Computed values

According to r2SCAN+rVV10, EuPbTe₂ (#123) has a formation energy from the elements of -1.23 eV per atom.
According to r2SCAN+rVV10, NaKRb₂S₄ (#187) has a formation energy from the elements of -1.05 eV per atom.
According to r2SCAN+rVV10, Mn₂NaSbS (#109) has a formation energy from the elements of -0.70 eV per atom.
According to r2SCAN, SnHf₂O₆ (#65) has a formation energy from the elements of -3.13 eV per atom.
According to PBE, LaCs₃F₆ (#225) has a formation energy from the elements of -3.24 eV per atom.
At the r2SCANh level, K2NiF4-type rubidium tetrafluoromanganate(II) shows a formation energy from the elements of -3.04 eV per atom.
According to r2SCAN, Be₅Ni₂Co (#123) has a formation energy from the elements of -0.32 eV per atom.
As measured, TeO2 (P41212) has a formation enthalpy of -77.69 kcal/mol (298 K). At the r2SCAN+rVV10 level, paratellurite (tellurium dioxide) shows a formation energy from the elements of -1.12 eV per atom.
Measurements on Ag2Se (P212121) find a formation enthalpy of -0.131 eV/atom (298 K). At the r2SCAN+D4 level, Ag₂Se (silver selenide) (#129) shows a formation energy from the elements of -0.09 eV per atom.
Experiment gives Mg(OH)2 (P-3m1) a formation enthalpy of -924.54 kJ/mol, or -1.9164 eV/atom (298.15 K). According to r2SCAN+rVV10, Mg(OH)₂ (magnesium hydroxide) (#31) has a formation energy from the elements of -1.85 eV per atom.
According to PBE, MnH₃BO₄ (#4) has a formation energy from the elements of -1.49 eV per atom.
At the r2SCAN+U level, Mo₂Sm₂O₇ (#88) shows a formation energy from the elements of -2.93 eV per atom.
At the r2SCAN level, Mn6PtAu2 (Immm) shows a formation energy from the elements of -0.41 eV per atom.
At the r2SCAN+U+rVV10 level, WMnBr₅ (#12) shows a formation energy from the elements of -0.85 eV per atom.
According to r2SCAN, KIn(CN2)2 (C2/c) has a formation energy from the elements of -0.27 eV per atom.
Experiment gives Mn2O3 (phase not stated) a formation enthalpy of -2.01 eV/atom (298 K). At the r2SCAN+U+rVV10 level, Mn₂O₃ (manganese(III) oxide) (#15) shows a formation energy from the elements of -1.93 eV per atom.
According to r2SCAN, ScHfIr8 (P4/m) has a formation energy from the elements of -0.49 eV per atom.
At the r2SCAN level, Si₂O₁₃S₃ (#206) shows a formation energy from the elements of -1.75 eV per atom.
According to r2SCAN, Cr₂BiAgO₆ (#146) has a formation energy from the elements of -1.53 eV per atom.
At the HSEsol level, KBiS₂ (potassium bismuth sulfide) (#166) shows a formation energy from the elements of -0.85 eV per atom.
According to r2SCAN, BaMnON (P4/nmm) has a formation energy from the elements of -1.68 eV per atom.
According to r2SCAN+rVV10, AlCoSb₂Se₆ (#31) has a formation energy from the elements of -0.47 eV per atom.
At the r2SCAN level, Li5Ni2NbO8 (P2/c) shows a formation energy from the elements of -2.07 eV per atom.
According to r2SCAN+rVV10, LaThBi (I4/mmm) has a formation energy from the elements of -0.79 eV per atom.
At the r2SCAN level, Ga₉Cu₂Ru₄La₃ (#65) shows a formation energy from the elements of -0.47 eV per atom.
At the r2SCAN level, MoGa₂PtO₆ (#65) shows a formation energy from the elements of -1.61 eV per atom.
According to r2SCAN+U, Mn₃Li₂F₁₂ (#2) has a formation energy from the elements of -2.79 eV per atom.
At the r2SCAN level, Bi₂MnMgCa (#164) shows a formation energy from the elements of -0.56 eV per atom.
At the r2SCAN level, MnThGe₂ (#63) shows a formation energy from the elements of -0.56 eV per atom.
According to r2SCAN, Nb₂B₃ (#63) has a formation energy from the elements of -0.82 eV per atom.
At the r2SCAN+U level, NiCuNaF₆ (#7) shows a formation energy from the elements of -2.21 eV per atom.
According to r2SCAN, LuBa₂F₇ (#2) has a formation energy from the elements of -4.27 eV per atom.